First-principles data

Calculations on interstitial O in quartz (silicon(IV) oxide) [P3<sub>2</sub>21] (charge -1, spin 1/2, about C1 symmetry, nucleus: O with 2 Si at 1.70 to 1.82 Å, part of the defect and with the most spin) with HSE yield a ¹⁷O A<sub>iso</sub> of -15.3 MHz, an anisotropic part b of the ¹⁷O hyperfine interaction (A∥ = a<sub>iso</sub> + 2b) of -92.0 MHz, a spin-up minus spin-down electron count in the atom's Voronoi cell of 0.541 electrons, a N<sub>s</sub>↑ − N<sub>s</sub>↓ in the atom's PAW sphere of 0.006 electrons and an integrated p spin density inside the atomic PAW sphere of 0.470 electrons.